HfO<sub>2</sub> (Pca2<sub>1</sub>, no. 29), interstitial carbon atom (C<sub>i</sub>) | DD-RSH-CAM (remark: a lower state may be missing; a charge may not be stable; this method missed its lab check) | (2+/1+) thermodynamic transition level above the valence band edge: 4.04 eV | (2+/1+) thermodynamic transition level below the conduction band edge: 3.06 eV | (1+/0) thermodynamic transition level above the valence band edge: 4.13 eV | (1+/0) thermodynamic transition level below the conduction band edge: 2.98 eV | (0/1−) thermodynamic transition level above the valence band edge: 4.44 eV | (0/1−) thermodynamic transition level below the conduction band edge: 2.66 eV
Sb-for-Sn substitution in suspended single-layer SnS with puckered (phosphorene-like) structure | DFT-HSE06 (remark: the defect holds the carrier little better than the perfect sheet does; an unsure charge correction; such values missed their lab check) | (1−/2−) thermodynamic transition level above the valence band edge: 2.68 eV | (1−/2−) thermodynamic transition level below the conduction band edge: -0.45 eV | (-1/-2) charge transition level relative to the vacuum level: -2.53 eV
alpha-quartz GeO2 (P3121), N on O's site, in its lowest form at each charge | DD-r2SCAN (remark: not checked against measurements) | (0/1−) thermodynamic transition level above the valence band edge: 4.95 eV | pressure coefficient of the energy separation from the VBM up to the (0/-1) level: -7 meV/GPa | pressure derivative of the (0/-1) level depth below the conduction-band minimum: 54 meV/GPa
copper adatom on a free-standing trigonal-prismatic (2H) MoTe<sub>2</sub> monolayer | r2SCAN+rVV10 (remark: the same atoms are lower as another defect; such values missed their lab check) | (1+/0) thermodynamic transition level above the valence band edge: 0.71 eV | (1+/0) thermodynamic transition level below the conduction band edge: 0.47 eV | (+1/0) charge transition level relative to the vacuum level: -4.37 eV | (0/1−) thermodynamic transition level above the valence band edge: 1.35 eV | (0/1−) thermodynamic transition level below the conduction band edge: -0.17 eV | (0/-1) charge transition level relative to the vacuum level: -3.73 eV
GaInO<sub>4</sub>Zn (R3m, no. 160), beryllium replacing zinc (Be<sub>Zn</sub>) | DD-RSH-CAM (remark: a charge may not be stable; the host's gap may be too wide) | (4+/3+) thermodynamic transition level above the valence band edge: 0.08 eV | (4+/3+) thermodynamic transition level below the conduction band edge: 4.38 eV
free-standing 2H-MoS<sub>2</sub> monolayer containing Y_Mo beside V_S | rev-vdW-DF2 (remark: its spin or shape changed in this method; such values missed their lab check) | (0/1−) thermodynamic transition level above the valence band edge: 0.74 eV | (0/1−) thermodynamic transition level below the conduction band edge: 0.99 eV | (0/-1) charge transition level relative to the vacuum level: -5.42 eV | (1−/2−) thermodynamic transition level above the valence band edge: 1.79 eV | (1−/2−) thermodynamic transition level below the conduction band edge: -0.06 eV | (-1/-2) charge transition level relative to the vacuum level: -4.37 eV
rhombohedral YOF (R-3m), S on O's site | G₀W₀@r2SCAN + r2SCAN relaxation energies (remark: the host's gap may be too narrow; the carriers probably lie mostly on the host's atoms; not converged with the cell's size; not checked against measurements) | (2+/0) thermodynamic transition level above the valence band edge: 2.23 eV
B-O<sub>5</sub>Ta<sub>2</sub>, calcium replacing tantalum (Ca<sub>Ta</sub>) | DFT-HSE06 (remark: a charge may not be stable; the host's gap is unsure) | (1−/2−) thermodynamic transition level above the valence band edge: 1.32 eV | (1−/2−) thermodynamic transition level below the conduction band edge: 3.44 eV | (2−/3−) thermodynamic transition level above the valence band edge: 1.54 eV | (2−/3−) thermodynamic transition level below the conduction band edge: 3.22 eV
zinc-blende GaP, oxygen–silicon defect pair (O<sub>P</sub>–Si<sub>Ga</sub>), most stable configuration of each charge state | DFT-HSE06 (remark: the pair may not be bound; not checked against measurements) | (2+/0) thermodynamic transition level above the valence band edge: 0.93 eV | pressure coefficient of the energy separation from the VBM up to the (+2/0) level: -47 meV/GPa | pressure derivative of the (+2/0) level depth below the conduction-band minimum: 28 meV/GPa
HfO<sub>4</sub>Zr (Cmmm, no. 65), tungsten replacing hafnium (W<sub>Hf</sub>) | G₀W₀@r2SCAN + r2SCAN relaxation energies (remark: spin-orbit coupling matters here, and is left out; less sure for a partly filled d or f shell; the host's gap may be too narrow; not converged with the cell's size; not checked against measurements) | (2+/1+) thermodynamic transition level above the valence band edge: 3.07 eV
bixbyite In<sub>2</sub>O<sub>3</sub> (Ia-3, no. 206), indium vacancy (V<sub>In</sub>), 6-coordinate In site, mean In–O bond length 2.19 Å, spin-only moments 0 μB (charge -1) and 1 μB (charge -2), charge -1 in a higher-lying local minimum | DFT-HSE06 (remark: one charge is never the lowest (negative U); a lower electronic state was found; the host itself traps this carrier about as well) | (1−/2−) thermodynamic transition level above the valence band edge: 0.09 eV | (1−/2−) thermodynamic transition level below the conduction band edge: 2.51 eV
Al<sub>2</sub>MgO<sub>4</sub> spinel (Fd-3m, no. 227), nitrogen replacing oxygen (N<sub>O</sub>) | DFT-HSE06 (remark: the host's gap may be too narrow; not checked against measurements) | (0/1−) thermodynamic transition level above the valence band edge: 2.72 eV | (0/1−) thermodynamic transition level below the conduction band edge: 4.46 eV
rhombohedral GeTe, scandium replacing germanium (Sc<sub>Ge</sub>) | HSE06 + a hydrogenic model with r2SCAN's band mass (remark: spin-orbit coupling matters here, and is left out; less sure for a partly filled d or f shell; this method missed its lab check) | (1+/0) thermodynamic transition level above the valence band edge: 0.73 eV | (1+/0) thermodynamic transition level below the conduction band edge: 0.00 eV
rutile O<sub>2</sub>Sn, vanadium replacing tin | DFT-HSE06 (remark: less sure for a partly filled d or f shell; the host's gap may be too narrow; this method missed its lab check) | (1+/0) thermodynamic transition level above the valence band edge: 1.07 eV | (1+/0) thermodynamic transition level below the conduction band edge: 1.79 eV | (0/1−) thermodynamic transition level above the valence band edge: 2.72 eV | (0/1−) thermodynamic transition level below the conduction band edge: 0.14 eV
low quartz (O<sub>2</sub>Si), yttrium replacing silicon (Y<sub>Si</sub>), most stable configuration of each charge state | HSEsol (remark: not checked against measurements) | (0/1−) thermodynamic transition level above the valence band edge: 1.48 eV | pressure coefficient of the energy separation from the VBM up to the (0/-1) level: 73 meV/GPa | pressure derivative of the (0/-1) level depth below the conduction-band minimum: 31 meV/GPa
isolated C adatom on an unsupported 1T-PtSe<sub>2</sub> monolayer | dielectric-dependent range-separated hybrid r2SCAN (remark: the same atoms are lower as another defect; such values missed their lab check) | (1+/0) thermodynamic transition level above the valence band edge: 0.85 eV | (1+/0) thermodynamic transition level below the conduction band edge: 1.62 eV | (+1/0) charge transition level relative to the vacuum level: -5.59 eV | (0/1−) thermodynamic transition level above the valence band edge: 1.94 eV | (0/1−) thermodynamic transition level below the conduction band edge: 0.54 eV | (0/-1) charge transition level relative to the vacuum level: -4.50 eV
ZrO2 (P42/nmc), Li on Zr's site | DFT-HSE06 (remark: the host's gap may be too narrow) | (2+/1−) thermodynamic transition level above the valence band edge: 1.33 eV | (2+/1−) thermodynamic transition level below the conduction band edge: 4.40 eV | (1−/3−) thermodynamic transition level above the valence band edge: 1.82 eV | (1−/3−) thermodynamic transition level below the conduction band edge: 3.92 eV
4H-CSi (P6<sub>3</sub>mc, no. 186), interstitial molybdenum atom (Mo<sub>i</sub>), most stable configuration of each charge state | DD-r2SCAN (remark: the spin is unsure; not checked against measurements) | (2+/1+) thermodynamic transition level above the valence band edge: 0.97 eV | pressure coefficient of the energy separation from the VBM up to the (+2/+1) level: 1 meV/GPa | pressure derivative of the (+2/+1) level depth below the conduction-band minimum: 2 meV/GPa
Ag on Se's site in free-standing monolayer 2H-MoSe2 | rev-vdW-DF2 (remark: such values missed their lab check) | (1+/0) thermodynamic transition level above the valence band edge: 0.47 eV | (1+/0) thermodynamic transition level below the conduction band edge: 1.03 eV | (+1/0) charge transition level relative to the vacuum level: -5.07 eV | (0/1−) thermodynamic transition level above the valence band edge: 1.33 eV | (0/1−) thermodynamic transition level below the conduction band edge: 0.16 eV | (0/-1) charge transition level relative to the vacuum level: -4.20 eV
C-for-Se substitution in a freestanding 1T-phase ZrSe<sub>2</sub> monolayer | r2SCAN+rVV10 (remark: one charge is never the lowest in HSE06 (negative U); such values missed their lab check) | (2+/1+) thermodynamic transition level above the valence band edge: -0.02 eV | (2+/1+) thermodynamic transition level below the conduction band edge: 0.86 eV | (+2/+1) charge transition level relative to the vacuum level: -6.01 eV
trigonal Te (P3121), interstitial N | r2SCAN+rVV10 with HSE06 band edges (remark: an unsure finite-size correction; a lower state may be missing; spin-orbit coupling matters here, and is left out; a charge may not be stable; this method missed its lab check) | (1+/0) thermodynamic transition level above the valence band edge: 0.13 eV | (1+/0) thermodynamic transition level below the conduction band edge: 0.49 eV | (0/1−) thermodynamic transition level above the valence band edge: 0.22 eV | (0/1−) thermodynamic transition level below the conduction band edge: 0.39 eV
beta-Ga<sub>2</sub>O<sub>3</sub>, oxygen vacancy (V<sub>O</sub>), 3-coordinate O site, mean O–Ga bond length 1.91 Å, spin-only moments 0 μB (charge +2) and 1 μB (charge +1), charge +2 in a higher-lying local minimum | HISS (remark: one charge is never the lowest (negative U); this method missed its lab check) | (2+/1+) thermodynamic transition level above the valence band edge: 3.86 eV | (2+/1+) thermodynamic transition level below the conduction band edge: 1.53 eV
anatase TiO2 (I41/amd), interstitial Pt | DFT-HSE06 (remark: a lower state may be missing; spin-orbit coupling matters here, and is left out; less sure for a partly filled d or f shell; an unsure finite-size correction; the carriers may be the host's own; a charge may not be stable; the host's gap is unsure; this method missed its lab check) | (5+/4+) thermodynamic transition level above the valence band edge: 0.32 eV | (5+/4+) thermodynamic transition level below the conduction band edge: 3.36 eV
zinc-blende GeSi, gallium–vacancy defect pair (Ga<sub>Si</sub>–V<sub>Si</sub>), ordered-alloy cell, N↑ − N↓ equivalent to 0 μB with defect charge +1 and 1 μB with defect charge 0 | DFT-r2SCAN (remark: the same atoms are lower as another defect; one charge would lose its carrier to a band; this method missed its lab check) | (1+/0) thermodynamic transition level above the valence band edge: -0.07 eV | (1+/0) thermodynamic transition level below the conduction band edge: 0.84 eV
an adatom of Al on free-standing monolayer 2H-WSe2 | rev-vdW-DF2 (remark: such values missed their lab check) | (1+/0) thermodynamic transition level above the valence band edge: 1.09 eV | (1+/0) thermodynamic transition level below the conduction band edge: 0.51 eV | (+1/0) charge transition level relative to the vacuum level: -4.22 eV | (0/1−) thermodynamic transition level above the valence band edge: 1.80 eV | (0/1−) thermodynamic transition level below the conduction band edge: -0.20 eV | (0/-1) charge transition level relative to the vacuum level: -3.51 eV
zinc-blende CdS, fluorine replacing sulfur (F<sub>S</sub>) | DD-RSH-CAM + a hydrogenic model with r2SCAN's band mass (remark: not converged with the cell's size; this method missed its lab check) | (1+/0) thermodynamic transition level above the valence band edge: 2.65 eV | (1+/0) thermodynamic transition level below the conduction band edge: 0.03 eV [expt.: CdS (P63mc): defect level below the conduction band 35.1 meV (for F, donor), defect level below the conduction band 35 meV (for F, donor, S site)]
cubic perovskite O<sub>3</sub>SrTi, carbon replacing titanium (C<sub>Ti</sub>) | DD-RSH-CAM (remark: the carriers may be the host's own; a charge may not be stable) | (4+/0) thermodynamic transition level above the valence band edge: 1.55 eV | (4+/0) thermodynamic transition level below the conduction band edge: 2.72 eV
beta-N<sub>4</sub>Si<sub>3</sub>, selenium replacing nitrogen (Se<sub>N</sub>), 3-coordinate N site, mean N–Si bond length 1.73 Å, spin-only moments 0 μB (charge +1) and 1 μB (charge 0), charge +1 in a higher-lying local minimum | DFT-r2SCAN (remark: one charge is never the lowest (negative U); this method missed its lab check) | (1+/0) thermodynamic transition level above the valence band edge: 3.21 eV | (1+/0) thermodynamic transition level below the conduction band edge: 1.78 eV
gallium atom replacing sulfur in a free-standing GaS monolayer | DFT-HSE06 (remark: the same atoms are lower as another defect; such values missed their lab check) | (1+/0) thermodynamic transition level above the valence band edge: 0.83 eV | (1+/0) thermodynamic transition level below the conduction band edge: 2.41 eV | (+1/0) charge transition level relative to the vacuum level: -5.95 eV
O-for-Se substitution in suspended single-layer SnSe with puckered (phosphorene-like) structure | DFT-HSE06 (remark: the defect holds the carrier little better than the perfect sheet does; such values missed their lab check) | (0/2−) thermodynamic transition level above the valence band edge: 1.63 eV | (0/2−) thermodynamic transition level below the conduction band edge: -0.03 eV | (0/-2) charge transition level relative to the vacuum level: -3.14 eV
boron atom replacing selenium in a free-standing InSe monolayer | rev-vdW-DF2 (remark: such values missed their lab check) | (0/1−) thermodynamic transition level above the valence band edge: 0.96 eV | (0/1−) thermodynamic transition level below the conduction band edge: 0.50 eV | (0/-1) charge transition level relative to the vacuum level: -5.19 eV
extra zinc atom in organosilicate glass (SiCOH) in which every Si bears one methyl group, averaged over cells with only the lowest-energy site of each counted | DFT-r2SCAN (remark: not checked against measurements; the glass is a bond-switching model) | (2+/0) thermodynamic transition level above the valence band edge: 1.81 eV